Calculated properties

[SCAN] Ac2MgGeO6 in R-3: D_calc = 8.81 g/cc
[GGA-PBEsol] ErRh3Be2 (121) surface in Imma: E_surf = 2.14 J/m2
[r2SCAN meta-GGA] Sc2BeB2C in P-6m2, (0001) surface: E_surf = 2.16 J/m2
[HSE06 hybrid DFT] CsAgS in P4/nmm: calculated E_gap = 1.96 eV
[HSE06 hybrid DFT] LaInAsN in P63mc: calculated E_gap = 2.03 eV
[r2SCAN+rVV10] MoFeSi in Cmcm: magnetic moment = 0.00 Bohr magnetons per atom
[HSE06 hybrid DFT] CsThAgPo3 in P21/m: calculated E_gap = 1.18 eV
[r2SCAN meta-GGA] KRh5P3 in P4/nmm: average volume per atom = 18.2 A^3/atom